Calculated properties

ordered Ta<sub>0.5</sub>Nb<sub>1.5</sub>SnO<sub>6</sub> (P1)
functional: HSE06
formation energy referenced to the C2/c phases of Ta<sub>2</sub>SnO<sub>6</sub> and Nb<sub>2</sub>SnO<sub>6</sub>: 0.130 meV/atom